At the ωB97X-D3(BJ) level, the transition state for the gas-phase protolysis reaction AlH(CH3)2 + H2 → AlH2(CH3) + CH4 (on the singlet potential energy surface) shows a H-C distance (forming bond) of 1.48 Å and a H-C Mayer bond order (forming bond) of 0.30.

According to ωB97X-D3(BJ), the transition state for the gas-phase protolysis reaction SiH2(CH3)2 + H2 → SiH3CH3 + CH4 (on the singlet potential energy surface) has a H-C distance (forming bond) of 1.35 Å and a H-C Mayer bond order (forming bond) of 0.37.

At the ωB97X-D3(BJ) level, the reactant adduct in the vapor-phase protolysis step Ga(C2H5)F2 + HF → GaF3 + C2H6 (S = 0) shows a H-C distance (bond that the reaction forms) of 3.57 Å and a H-C Mayer bond order (bond that the reaction forms) of 0.00.

According to ωB97X-D3(BJ), the transition state for the gas-phase protolysis reaction In(CH3)3 + PH3 → In(CH3)2(PH2) + CH4 (on the singlet potential energy surface) has a H-C distance (forming bond) of 1.54 Å and a H-C Mayer bond order (forming bond) of 0.33.

At the ωB97X-D3(BJ) level, the product complex of the gas-phase protolysis Ru(CH3)Cp(CO)2 + HI → Ru(CH3)I(CO)2 + CpH (S = 0) shows a H-C distance (bond that the reaction forms) of 1.09 Å and a H-C Mayer bond order (bond that the reaction forms) of 0.95.

According to ωB97X-D3(BJ), the transition state of the gas-phase protolysis TaCp(CO)4 + PH3 → Ta(PH2)(CO)4 + CpH (on the singlet potential energy surface) has a H-C distance (forming bond) of 1.33 Å and a H-C Mayer bond order (forming bond) of 0.49.

At the ωB97X-D3(BJ) level, the reactant complex of the gas-phase protolysis Rh(CH2CHCH2)3 + CH3C(O)OH → Rh(CH2CHCH2)2(CH3C(O)O) + CH3CHCH2 (singlet) shows a H-C distance (bond that the reaction forms) of 2.42 Å and a H-C Mayer bond order (bond that the reaction forms) of 0.03.

According to ωB97X-D3(BJ), the transition state of the gas-phase protolysis Ru(CH2CHCH2)2(cod) + CH3OH → Ru(CH2CHCH2)(CH3O)(cod) + CH3CHCH2 (singlet path; cod: 1,5-cyclooctadiene) has a H-C distance (forming bond) of 1.31 Å and a H-C Mayer bond order (forming bond) of 0.63.